First-principles data

crystal, symmetry, case, method, result, expt.
In₂Ga₂AlP₅, Cm, -, PBE, unit cell dimension a 6.959 Å; cell parameter along the b axis 4.018 Å; unit-cell parameter c 16.63 Å, -
CrPtSe₄, P3̄m1, "antimony substituting for selenium (next to 3 Cr), 1 of 16 replaced", rev-vdW-DF2, unit cell dimension a 3.682 Å; unit-cell parameter c 10.65 Å; average distance from the dopant site to its 3 nearest neighbors 2.758 Å; ΔV_atom/V_atom 1.711 %, -
In5AlAs6, P1, -, r2SCAN, unit cell dimension a 4.267 Å; cell parameter along the b axis 8.539 Å; unit-cell parameter c 9.531 Å, -
Ca₄AlBi, P4mm, -, PBE, unit cell dimension a 4.856 Å; unit-cell parameter c 8.489 Å, -
MnRh2O4, Fd-3m, -, r2SCAN, unit cell dimension a 8.617 Å, a = 8.613 Å (spinel)
Tl₂Ga₂SSe₃, P3m1, "phosphorus substituting for selenium (site 2 of 3), 8.33% P substitution", PBE+D3(BJ), unit cell dimension a 3.906 Å; unit-cell parameter c 16.08 Å; average distance from the dopant site to its 3 nearest neighbors 2.362 Å; ΔV_atom/V_atom -1.002 %, -
Bi4S3Te3, P1, -, PBE+D3(BJ), unit cell dimension a 4.190 Å; cell parameter along the b axis 7.239 Å; unit-cell parameter c 9.905 Å, -
GeSc₂Te₄, I4̄m2, -, PBEsol, unit cell dimension a 5.816 Å; unit-cell parameter c 11.51 Å; mass density 5.741 g/cm^3; average nearest-neighbor distance 2.879 Å; shortest interatomic distance d_min 2.848 Å, -
ScAlN2, R-3m, "Zr substituting for Sc, under +2% of biaxial strain in the (0001) plane ({111} on the underlying cubic axes), 1 in 8", LDA, unit cell dimension a 3.062 Å; unit-cell parameter c 29.21 Å; average distance from the dopant site to its 6 nearest neighbors 2.195 Å; ΔV_atom/V_atom 0.433 %, -
Al₄PSb₃, Pmm2, -, r2SCAN, unit cell dimension a 4.240 Å; cell parameter along the b axis 8.507 Å; unit-cell parameter c 5.986 Å; mass density 3.877 g/cm^3; average nearest-neighbor distance 2.531 Å; average nearest-neighbor distance around P (CN = 4) 2.435 Å, -
Zn5S3SeTe, Cm, -, PBE, unit cell dimension a 6.923 Å; cell parameter along the b axis 3.997 Å; unit-cell parameter c 16.52 Å, -
HfZrCN, R3m, -, PBE, unit cell dimension a 3.271 Å; unit-cell parameter c 16.04 Å, -
Mo₂S₂SeTe, P3m1, -, PBE+D3(BJ), unit cell dimension a 3.258 Å; unit-cell parameter c 12.61 Å, -
NbMoCo₄, F4̄3m, "iron substituting for cobalt, 25% Fe substitution", PBEsol, unit cell dimension a 6.628 Å; average distance from the dopant site to its 6 nearest neighbors 2.329 Å; ΔV_atom/V_atom 1.446 %, -
Zn2SSe, P3m1, -, r2SCAN, unit cell dimension a 3.906 Å; unit-cell parameter c 19.18 Å, -
Pb₃S₂Se, Cmmm, "indium substituting for lead (site 2 of 4), 16.7% In substitution", PBE, unit cell dimension a 6.060 Å; cell parameter along the b axis 18.19 Å; unit-cell parameter c 5.997 Å; average distance from the dopant site to its 6 nearest neighbors 2.998 Å; ΔV_atom/V_atom -2.029 %, -
ferroelectric LiNbO3, R3c, -, PBE, unit cell dimension a 5.185 Å; unit-cell parameter c 14.00 Å; mass density 4.518 g/cm^3; average nearest-neighbor distance 1.924 Å; average nearest-neighbor distance around Nb (CN = 6) 2.020 Å, "a = 5.148 Å (trigonal, single crystal), density 4.64 g/cm³ (trigonal 3m, single crystal)"
thortveitite-type Mg₂As₂O₇, C2/m, "silicon substituting for arsenic, 1 of 6 replaced", PBE, unit cell dimension a 6.632 Å; cell parameter along the b axis 8.574 Å; unit-cell parameter c 4.833 Å; average distance from the dopant site to its 4 nearest neighbors 1.636 Å; ΔV_atom/V_atom -1.069 %, -
TiO₂, -, "(110)-cut slab, film thickness ~12 Å", PBEsol, unit cell dimension a 5.331 Å; cell parameter along the b axis 9.552 Å; average nearest-neighbor distance 1.864 Å; vertical height h between the lowest and highest atoms 10.96 Å, -
Al₆P₂AsSb₃, Pmm2, -, PBEsol, unit cell dimension a 4.139 Å; cell parameter along the b axis 4.139 Å; unit-cell parameter c 17.46 Å, -
LaLuO₃, P3m1, -, PBEsol, unit cell dimension a 3.748 Å; unit-cell parameter c 5.873 Å; mass density 8.412 g/cm^3; average nearest-neighbor distance 2.270 Å; shortest interatomic distance d_min 2.143 Å, -
Ag3Cu3Sn2, Pm, "Ni substituting for Ag (site 1 of 3), 8.33% Ni", PBEsol, unit cell dimension a 4.998 Å; cell parameter along the b axis 4.481 Å; unit-cell parameter c 5.649 Å; average distance from the dopant site to its 12 nearest neighbors 2.779 Å; ΔV_atom/V_atom -1.546 %, -
Fe₂CoNi, P4/mmm, -, PBEsol, unit cell dimension a 2.861 Å; unit-cell parameter c 5.366 Å; mass density 8.667 g/cm^3; average nearest-neighbor distance 2.426 Å; shortest interatomic distance d_min 2.424 Å, -
ZrSiC₂, P3m1, -, r2SCAN, unit cell dimension a 3.319 Å; unit-cell parameter c 11.20 Å, -